Computed values

Within r2SCAN, Al at the Σ5 (001) twist grain boundary in fcc Cu (one solute atom per 0.64 nm²) (remark: not checked against measurements) is found to have an energy change on moving the solute from a substitutional site in bulk Cu to its most stable site on either fracture surface of -0.08 eV. Within PBEsol on rescaled r2SCAN geometries (VASP), In-site Tl at the (111) ISF in cubic InAs (F4̄3m) (charge 0, relative to its site in the bulk) (remark: not checked against measurements) is found to have a segregation energy in a hexagonally stacked layer 0.4 Å from the fault centre towards the cation face of 0.011 eV and an E_site (hexagonal stacking, 3.1 Å from the fault midplane toward the anion face) of 0.001 eV. A free-standing [100] nanowire (d = 1.48 nm) of cubic Pt (Fm3̄m) (45 atoms per repeat) was studied in r2SCAN on rescaled PBEsol geometries, where its electronic density of states at the Fermi energy, N(EF) equals 2.21 states/(eV atom). lone silver atom on a free-standing one-layer GaSe membrane with one missing Se atom in the top face (at the transition state for passing through) was studied in r2SCAN+rVV10, where its sheet distortion energy (E_dist) equals 3.09 eV. Within rev-vdW-DF2, the reaction Ta(N(CH3)2)(NH2)* + H* → Ta(NH2)* + HN(CH3)2* on N-terminated ε-TaN(10-11) is found to have a TS Ta···N distance (bond cleavage) of 2.55 angstrom, a transition-state N–H distance for the bond being formed of 1.31 angstrom, a transition-state imaginary-mode wavenumber with immobile slab atoms, sign dropped of 1060 1/cm, a net Bader charge of the adsorbate at the transition state of -0.13 e and an E_ZPE(TS) − E_ZPE(IS) of -0.02 eV. Within r2SCAN+rVV10, the reaction Al-O + HCl → Al-Cl + H-O of one molecule with one Al-O bond in Al₂O₃ in the amorphous state (at one 1.79 Å bond picked as typical, with the attacked Al bonded to 4 O, and the leaving O to 3 Al at angles of 125° and 134° to the bond, before the molecule comes) (remark: a learned potential made the glass) is found to have an atoms-in-molecules (AIM) charge on the Al undergoing attack of 2.49 e and an atoms-in-molecules (AIM) net charge of the leaving oxygen of -1.67 e. The reaction C2H2(g) → C2H2* (addition to dangling bonds; one C atom bonds to each site) at the two atoms of one dimer (bare Ge and bare Ge) on H-terminated Si(001)-(2×1) except at the reaction site (2.36 nm² cell) was studied in r2SCAN+rVV10, where its TS bond distance C-Ge, shorter of the two bonds formed in the reaction equals 2.11 angstrom, its TS bond distance C-Ge, longer of the two bonds formed in the reaction equals 2.98 angstrom and its lower bound on the imaginary vibrational wavenumber of the transition state equals 214 1/cm. the reaction TiCpCl3* + H* → TiCl3* + CpH* on Al-terminated Al3Ti(110) was studied in RPBE//rev-vdW-DF2 (remark: the path may rise further; a lower minimum lies just before the saddle; only an estimate, as no saddle converged), where its E_act vs. separately adsorbed reactants equals 0.36 eV. Within rev-vdW-DF2, substitutional C at a site 1.9 Å below the Pd(100) surface (C relaxes off the site) (remark: metastable, as a structure with a displaced host atom lies lower) is found to have a height of C relative to the top atomic plane of the clean surface of 0.26 angstrom, a distance of C from the ideal lattice position of 2.19 angstrom, a shortest d(C–Pd) of 1.96 angstrom, a C Bader charge of -0.25 e and a maximum displacement of the host atoms of 0.05 angstrom. the reaction Ru(C2H5)Cp(CO)2* + O* → Ru(C2H5)Cp(CO)* + CO2* on Ru(10-15) was studied in r2SCAN+rVV10//rev-vdW-DF2 (remark: this method puts whole depositions too far uphill), where its reaction energy with each species adsorbed separately equals -0.88 eV. Within transition-state theory on ωB97M-V//r2SCAN+rVV10, acetylacetone (enol) adsorbed on Si(100)-(2×1) with two H per dimer, one on each dimer atom (1.18 nm² cell, gas at 10 Pa) (remark: not checked against measurements) is found to have a log10 of the equilibrium site occupancy (fraction of sites) by the intact molecule at 250 °C, neglecting reactions of -8.5. PtAl2 (Fm-3m) (fluorite-type structure) was studied in r2SCAN, where its Bader charge of Pt (on the site beside 8 Al) equals -3.86 e and its Bader charge of Al (on the site beside 4 Pt and 6 Al) equals 1.93 e. the gas-phase dissociative electron attachment e⁻ + TaCpCl4 → TaCpCl3⁻ + Cl was studied in r2SCAN-D4//ωB97X-D3(BJ) (remark: not checked against measurements; a ground state's spin is unsure), where its thermodynamic threshold energy at 0 K equals 2.04 eV. Within r2SCAN with semicore states, an O atom (bonded to 1 In and 2 Ga at 1.82 to 2.18 Å) in amorphous In-Ga oxide (In:Ga = 1:1) (defect-free, quenched sample 3) (remark: such values missed their lab check; a learned potential made the glass) is found to have a ¹⁷O QCC (C_Q) of 4.63 MHz. the polar Pca2₁ phase of ZrO₂ with 6.25 cat.% La and 6.25 cat.% Nb (stress-free, one quasi-random Zr28La2Nb2O64 cell, single domain, axis 1 the long one and 3 along the polarization as counted from fluorite) was studied in HSE06 (remark: not checked against measurements), where its piezoelectric modulus e33 equals -1.69 C/m2, its piezoelectric modulus e31 equals -2.66 C/m2, its piezoelectric modulus e32 equals -1.93 C/m2, its piezoelectric modulus e15 equals -0.40 C/m2 and its piezoelectric modulus e24 equals 0.70 C/m2. A primary N recoil in hexagonal AlN (P6₃mc) (wurtzite structure, bonded to 4 Al, 192-atom cell at 0 K, kicked along [-1 0.57 0.43 0.55], 33° from pointing at a bonded neighbour, on a line that passes 1.0 Å from the Al atom 1.6 Å ahead, one trajectory after a recoil of 20.6 eV) was studied in r2SCAN molecular dynamics, where its time at which the potential energy reaches its maximum equals 57.0 fs, its PKA displacement magnitude Δr at maximum E_pot equals 2.82 angstrom, its d_min(Al–Al) reached in the cell equals 2.46 angstrom, its minimum Al–N distance reached in the cell equals 1.35 angstrom and its d_min(N–N) reached in the cell equals 1.41 angstrom. Within r2SCAN-D4//ωB97X-D3(BJ), gas-phase ligand exchange between TaI₅ and SiH₂Cl₂ to form TaHI₄ and SiHCl₂I (remark: not checked against measurements) is found to have a ΔrH(298 K) of 19.3 kJ mol⁻¹. Within r2SCAN, an In atom (neighbours O at 2.08, 2.10, 2.12, 2.16 and 2.36 Å; H at 2.41 Å; nearest metal Ga at 3.06 Å; 2.41 Å from the defect) at interstitial H (charge 0; as H on metal; nearest metals Zn at 1.8 Å, Zn at 2.0 Å, In at 2.4 Å, Zn at 2.6 Å and In at 3.0 Å) in amorphous In-Ga-Zn oxide (In:Ga:Zn = 1:1:4) (remark: a learned potential made the glass; the structure isn't a minimum in HSE06; this form is never the stable one in HSE06) is found to have a spin-up minus spin-down s-electron count in the atomic PAW sphere of -0.002 electrons, a np↑ − np↓ within the atomic PAW sphere of -0.001 electrons and an on-site d spin population (PAW sphere) of 0.003 electrons. Within CCSD(T)//ωB97X-D3(BJ), the gas-phase dissociation GaCl(NEtMe) → GaCl + NEtMe (remark: not checked against measurements) is found to have a bond dissociation energy (BDE) at 0 K of 0.90 eV. Within r2SCAN+rVV10, N₂ on hydroxylated monoclinic HfO₂(1̄11) with 2.3 terminal and 2.3 bridging OH per nm² (coverage 0.76 per nm², intact) is found to have a deformation energy of the substrate of 0.02 eV, a ΔE_def of the adsorbate of 0.00 eV, an interaction energy of the deformed adsorbate and surface of -0.41 eV, an adsorption energy contribution from nonlocal vdW correlation of -0.14 eV, a change in zero-point energy upon adsorption of 0.04 eV and a highest harmonic vibrational frequency of the adsorbate of 2435 1/cm. Within r2SCAN, tetragonal (P42/nmc) Hf0.5Zr0.5O2 with Zn on 9.38% of the cation sites and compensating vacancies on 4.69% of the O sites (stress-free, one quasi-random Zr15Hf14Zn3O61 cell) (remark: the same calculation in r2SCAN+rVV10 missed its lab check; the tetragonal cell is distorted, and is tetragonal only on average) is found to have a total energy relative to the ferroelectric orthorhombic phase (Pca21) of -35.5 meV per formula unit. the reaction Ir(CH2CHCH2)* → Ir* + CH2CHCH2* on IrAl(110) was studied in non-spin-polarized r2SCAN+rVV10//rev-vdW-DF2 in VASP (remark: the same calculation in rev-vdW-DF2 missed its lab check; these minima needn't be the lowest), where its forward activation energy from the local minimum immediately preceding the transition state equals 0.632 eV and its activation energy for the back reaction from the local minimum just after the saddle point equals 0.265 eV. The reaction O-H* + Ta(NMe2)5 → O-Ta(NMe2)4* + HNMe2 (Ta(NMe2)5 = pentakis(dimethylamido)tantalum) on model SiOCH: methylated a-SiO₂, 2.8 Si-CH₃ nm⁻², 1.4 OH nm⁻² (1.45 nm² cell) was studied in rev-vdW-DF2//r2SCAN+rVV10 (remark: r2SCAN+rVV10 missed its lab check on barriers; one patch of a glass that a learned potential made; the slab may have a lower form), where its Ea from the adsorbed state equals 0.06 eV and its apparent activation energy relative to the separated reactants equals -0.80 eV. A Zn atom (bonded to 4 O; 2.87 Å from the defect) at interstitial H (charge -1; as H on metal; nearest metals Ga at 1.6 Å, Zn at 2.9 Å, Ga at 3.2 Å, In at 3.2 Å and Ga at 3.3 Å) in InGaZnO₄ in the amorphous state was studied in r2SCAN (remark: not checked against measurements; a learned potential made the glass; usually not the lowest form at this charge; without the cell's charged background, about 0.2 eV higher per unit of positive charge; with the core hole its sign may differ), where its initial-state zinc 1s core-electron binding energy minus its mean value in the film without defects equals -0.34 eV and its initial-state Zn 1s core-level binding energy shift relative to the same atom in the defect-free structure equals 0.07 eV. Within r2SCAN ΔSCF, an O atom (bonded to 2 Al at 1.67 to 1.70 Å with an angle of 149°; 5.4 Å into the amorphous Al2O3 from the electrode's outer plane) in a stack of amorphous Al₂O₃ MIM capacitor with Mo(110) electrodes (remark: atoms' shifts narrowly missed their lab check; one small model of the interface; the stack has a lower, rebuilt form; the oxide's binding energies are probably too high) is found to have a Fermi-level-referenced O 1s binding energy (calibrated with one measured line) of 530.80 eV. the gas-phase dissociative electron attachment e⁻ + Si(O)Me → SiO⁻ + CH3 was studied in PBE0-D3(BJ)//ωB97X-D3(BJ) (remark: not checked against measurements), where its thermodynamic threshold energy at 0 K equals 0.89 eV. Within a collision-limit estimate on CCSD(T)//PBE0-D3(BJ), the gas-phase reaction GeMe3(dmp) → GeMe3 + dmp (dmp: 3-dimethylaminopropyl) (remark: not checked against measurements) is found to have a log10(k∞,max/s⁻¹) at 200 °C of -16.0, a log10(k∞,max/s⁻¹) at 300 °C of -9.6 and a log10(k∞,max/s⁻¹) at 400 °C of -5.1. Within r2SCAN+rVV10, tetragonal (P42/nmc) ZrO2 with Y on 6.25% of the cation sites and Nb on 6.25% of the cation sites (clamped to the polar phase's (001) plane at -2% biaxial strain, in its own lowest orientation, one quasi-random Zr28Y2Nb2O64 cell) is found to have an effective coordination number of O of 3.2 and an average bond length of O of 2.140 angstrom. surface-bound AlH₂ on aluminum-terminated Al₃Ta(110) was studied in rev-vdW-DF2 (remark: this method missed its lab check), where its formation energy relative to Al(s) and H₂(g) equals -0.14 eV. the solution equilibrium F^- + [Ga(H₂O)₆]^3+ <=> [GaF(H₂O)₅]^2+ + H₂O with water as the solvent was studied in ωB97M-V/SMD//B3LYP-D4 with no outer waters (remark: this method missed its lab check; the method's mean absolute error on like measurements is 8.1 log units), where its log10 K_assoc at T = 25 °C equals 23.6 and its standard-state reaction Gibbs free energy (25 °C) equals -134.5 kJ mol⁻¹. atomic N adsorbed on Co(0001) was studied in r2SCAN+rVV10//rev-vdW-DF2 (remark: the same calculation in rev-vdW-DF2 missed its lab check), where its E_form using NH₃ gas and H₂ gas as references equals 0.83 eV. wurtzite GaN with Ca on 16.7% of the cation sites and Hf on 16.7% of the cation sites (stress-free, one quasi-random Ga32Ca8Hf8N48 cell, uniform polarization reversal through the layered hexagonal structure) was studied in r2SCAN (remark: the same calculation in r2SCAN+rVV10 missed its lab check; real films switch at far lower fields), where its ideal coercive field from the steepest point of the switching energy profile, forward equals 22.9 MV/cm and its homogeneous-switching coercive field from the path's steepest slope, backward equals 23.2 MV/cm.